Simulation summary

| Crystal | Symmetry | Case | Theory | Remark | Result |
|---|---|---|---|---|---|
| clean Au(111) | - | ordered monolayer of the carboxylic acid C12H24O3 (R-COOH → RCOO* + ½ H2, R = 11-hydroxyundecyl), areal density 5.49 nm⁻², 2-molecule supercell | optB88-vdW on rev-vdW-DF2 geometries | not checked against measurements; without the herringbone reconstruction | reaction energy per molecule (from the uncoated surface and the gas, negative if favourable) -1.27 eV |
| a-Si:H with 10 at.% H (H12Si108 model) | - | one Xe atom, solute at rest in its lowest-energy site in one amorphous cell, centred 2.82 Å from the nearest atom of the solute-free host, minimum solute–host separation r(Xe–Si) = 3.05 Å | r²SCAN+rVV10 | a learned potential made the glass | harmonic wavenumber of the guest with the glass held still (highest mode) 130 cm-1; harmonic wavenumber of the guest with the glass held still (2nd highest mode) 100 cm-1; harmonic wavenumber of the guest with the glass held still (3rd highest mode) 50 cm-1 |
| a-InZnO (In:Zn = 1:5) | - | O atom (neighbours Zn at 1.89 Å (which has 4 O), Zn at 1.96 Å (4 O), Zn at 2.00 Å (5 O), Zn at 2.18 Å (5 O)), defect-free quenched configuration #4, spectral broadening 1 eV, measured ZnO peak used as the energy calibration standard | LAK with a full core hole on r²SCAN geometries | such values missed their lab check; a learned potential made the glass | onset of the O K-edge absorption (where the cross-section reaches 0.25 Mb) 531.90 eV; centroid of the O K-edge absorption (over 528 to 548 eV) 538.53 eV; peak energy of the O K-edge absorption (1st of 3 peaks) 535.2 eV; peak energy of the O K-edge absorption (2nd of 3 peaks) 538.4 eV; peak energy of the O K-edge absorption (3rd of 3 peaks) 544.0 eV |
| pre-reaction complex of the gas-phase ligand exchange SnCl2 + SiH(CH3)3 → SnHCl + SiCl(CH3)3 | - | singlet state | PW6B95-D3(BJ)//ωB97X-D3(BJ) | not checked against measurements | enthalpy at 298 K relative to the separated reactants -38.6 kJ/mol |
| 2H-AlN | - | N_i–Y_Al center, charge -1, Cs symmetry, atom: the defect's N, with 1 N, 2 Al and 1 Y as neighbours | r2SCAN | - | single-atom (Einstein) wavenumber (stiffest axis, with all other atoms held) 935 cm-1; single-atom (Einstein) wavenumber (middle axis, with all other atoms held) 577 cm-1; single-atom (Einstein) wavenumber (softest axis, with all other atoms held) 496 cm-1 |
| gas-phase dissociative ionization e⁻ + ZrCl3(dmae) → ZrCl2(dmae)⁺ + Cl + 2 e⁻ | - | dmae: 2-dimethylaminoethoxo | r²SCAN-D4//ωB97X-D3(BJ) | not checked against measurements | thermochemical threshold energy at 0 K 10.62 eV |
| single Cu adatom on a 2-ML pseudomorphic Zn film on Cu(100) | - | - | r²SCAN+rVV10 | a lower site may have been missed; probably depends on the cell's size; the added element's arrangement is assumed | distance to the nearest Zn atom (at the easiest hop's saddle) 2.29 Å; height above the clean surface's outermost atom (at the easiest hop's saddle) 1.21 Å; Bader charge (at the easiest hop's saddle) -0.14 e; magnitude of its Hirshfeld spin moment (at the easiest hop's saddle) 0.00 μB |
| hydroxylated monoclinic HfO2(-111), with 2.3 terminal OH and 2.3 bridging OH per nm² | - | band of the antisymmetric Hf-O stretch of OH bonded to two Hf (one mode per cell) at the reacting site after the step O-H* + HfI4 → O-HfI3* + HI, 1.3 nm² cell | rev-vdW-DF2 | such values missed their lab check in r2SCAN+rVV10; the product may have lower forms; less sure, as it couples to atoms that were held | harmonic wavenumber 447 cm-1 |
| amorphous Zr2Al2O7 | - | reaction Al-O + H2 → Al-H + H-O of one molecule with one Al-O bond, at one 1.73 Å bond picked as typical, with the attacked Al bonded to 4 O, and the leaving O to 2 Al and 1 Zr at angles of 117° and 130° to the bond, in the product | r²SCAN+rVV10 | a learned potential made the glass; the attacked bond doesn't fully break | distance from the attacked Al to the leaving O 1.88 Å; distance from the attacked Al to the molecule's attacking H 1.65 Å; distance from the molecule's attacking H to the transferred H 3.35 Å; distance from the leaving O to the transferred H 0.98 Å |
| metathesis reaction MoHCl3 + SiH4 → MoH2Cl2 + SiH3Cl in the gas phase | - | - | ωB97X-D3(BJ) | - | reaction entropy at 298 K and 1 bar 20.6 J/(mol K); zero-point contribution to the reaction enthalpy -1.0 kJ/mol |
| interstitial O near the interface of amorphous Al2O3 on amorphous SiO2 | - | 0.7 Å into the amorphous SiO2 from interface 2, bonded to 1 Al + 1 Si at charge +1, bonded to 1 Al + 1 Si at charge -2 | HSE06 | one site in one model; the defect moves or rebonds away from this site; its depth differs with its charge | net spin moment (charge state -2) 0.00 μB; length of the O atom's shortest bond, to Si (charge state -2) 1.573 Å; intrinsic atomic orbital (IAO) charge of the O atom (charge state -2) -0.94 e |
| AlI3(ad) → AlI2(ad) + I(ad) on Al/Sc-terminated Al3Sc(111) precovered with 8.6 × 10¹⁴ Cl atoms/cm² | - | supercell area of 1.16 nm² | r²SCAN+rVV10//rev-vdW-DF2 | the same calculation in rev-vdW-DF2 missed its lab check on clean surfaces' barriers; the saddle has no imaginary mode on a rigid slab | activation barrier from the adsorbed reactant 1.07 eV |
| ordered Hf0.5Zr0.5O2 | Pc | W_Hf–Mg_Hf center, polar orthorhombic phase, Hf and Zr on alternating (001) planes, -2 charge state, spin S = 1, ≈C1 symmetry | PBEsol on HSE06 geometries | - | net spin on all the Hf atoms 0.04 electrons; net spin on all the Mg atoms 0.00 electrons; net spin on all the O atoms 0.47 electrons; net spin on all the W atoms 1.37 electrons; net spin on all the Zr atoms 0.11 electrons |
| a-InGaO (In:Ga = 1:2) | - | O atom (of a hydroxyl; neighbours In at 2.13 Å (which has 6 O), In at 2.19 Å (5 O), In at 2.30 Å (6 O); H at 1.000 Å; 1.0 Å from the defect) at interstitial H (charge +1; as a hydroxyl; nearest metals Ga at 2.5 Å, In at 2.6 Å, In at 2.6 Å, In at 2.9 Å and In at 2.9 Å) | r²SCAN with half a core hole | such values missed their lab check; a learned potential made the glass; includes a lasting rearrangement of the glass | shift of the onset of the O K-edge absorption (relative to the same atom without the defect) 1.78 eV; shift of the centroid of the O K-edge absorption (relative to the same atom without the defect) 1.86 eV |
| interstitial O near SiO2 on Si-strained Si0.75Ge0.25(001) | - | Si0.75Ge0.25 side of interface 1, 1.8 Å in, coordinated by 2 Si when charged 0 and by 2 Si when charged -2 | HSE06 | one site in one model; its rebonding leaves an atom further out short of a bond; the defect moves or rebonds away from this site; its depth differs with its charge; this method missed its lab check | effective correlation energy U (charge -1) -2.71 eV |
| amorphous oxide with a metal composition of In:Ga:Zn = 3:1:1 | - | O atom (bonded to 1 In, 1 Ga and 2 Zn; to 1 In, 1 Ga and 1 Zn without the defect; 3.17 Å from the defect) at an O vacancy holding two H (charge +2; as one H on metal and a hydroxyl; the missing O was bonded to 2 In and 1 Ga; nearest metals Ga at 1.7 Å, In at 2.3 Å, In at 2.9 Å, In at 3.3 Å and Zn at 3.4 Å) | r2SCAN | not checked against measurements; a learned potential made the glass; includes a lasting rearrangement of the glass; without the cell's charged background, about 0.2 eV higher per unit of positive charge; with the core hole its sign may differ | initial-state O 1s binding-energy shift (relative to its element's mean in the defect-free film) -0.44 eV; initial-state O 1s binding-energy shift (relative to the same atom without the defect) 0.12 eV |
| Pt | Fm-3m | free-standing 0.68 nm thick (111) film, 3 atomic layers, with 7.5 O atoms/nm² adsorbed in an ordered layer on the top face | r²SCAN on rescaled PBEsol geometries | this method missed its lab check on elements' work functions | work function (mean of the top and bottom faces) 6.02 eV |
| initially bare Ge(100), with buckled dimers (p(2×2)), after adsorbing 6.3 HCl per nm² | - | reaction HCl(g) → HCl(surface, split or whole), 1.28 nm² cell | r²SCAN+rVV10 | this method missed its lab check on metals; a rebuilt layer, which a real surface needn't reach | mean reaction energy (from 4.7 per nm² up to this coverage) -0.44 eV |
| initially clean GaAs(110) after adsorption of 8.9 F atoms per nm² | - | removal of one surface atom as GaF3(g), 1.35 nm² supercell | RPBE//r²SCAN+rVV10 | not checked against measurements; a rebuilt layer, which a real surface needn't reach; an upper bound | removal energy (at the easiest site found, with any ligands taken from the surface) 1.10 eV |
| wurtzite GaN | P63mc | O on N's site next to Sc on Ga's site, charge +1, atom: N with 3 Ga at 1.94 to 1.95 Å and 1 Sc at 2.06 Å, 2.1 Å from the defect | r²SCAN ΔSCF | such values missed their lab check | core-level N 1s binding-energy shift (relative to the perfect crystal) 0.06 eV; initial-state part of the N 1s shift (relative to the perfect crystal) 0.04 eV; final-state (screening) part of the N 1s shift (relative to the perfect crystal) 0.02 eV |
| the reaction IrCp(CO)2* → Ir(cyclo[CCHCHCHCH])(CO)2* + H* on Ir(111) precovered with 3.7 NH per nm² | - | 1.61 nm² cell | r²SCAN+rVV10//rev-vdW-DF2 | the same calculation in rev-vdW-DF2 missed its lab check on clean surfaces' barriers; the layer has a lower arrangement that the search missed; the layer rearranges into a higher form than its reference, and a lower one may exist; the search may have missed a lower arrangement of the layer | energy of the transition state relative to the gas-phase reactant -2.64 eV; energy of the transition state less that on the clean surface, both relative to the gas 0.82 eV |
| interface model of monoclinic HfO2(001) on a-SiO2 | - | O atom (bonded to 2 Si at 1.59 to 1.60 Å with an angle of 155°; 2.5 Å from the defect's centre; 2.1 Å into the amorphous SiO2 from the interface) at interstitial H (charge -1; 4.1 Å into the amorphous SiO2 from the interface) in a stack | HSE06 | one small model of the interface | intrinsic-atomic-orbital (IAO) charge of O (ground state) -0.92 e |
| pristine hexagonal La2O3(0001) | - | reaction La(tfac)* + Htfac(g) → La(tfac)2* + H* (on O) (tfac = trifluoroacetylacetonate) at a top La atom (originally bonded to 6 O), 1.20 nm² supercell | HSE06-D3(BJ)//r²SCAN+rVV10 | not checked against measurements; crowded by its periodic images | reaction energy of the ligand's uptake -2.63 eV |
| Sb-site-doped InSb (F-43m) with 2.3×10²⁰ C atoms per cm³ (1.56% of that sublattice) | - | ordered doping with neutral centers, lattice parameters constrained to undoped r2SCAN+rVV10 values, excluding spin-orbit coupling | r2SCAN | the same calculation in HSE06 missed its lab check; the doped cell's gap is inverted | calculated change in the band gap on doping (between the host-like band edges) -0.128 eV |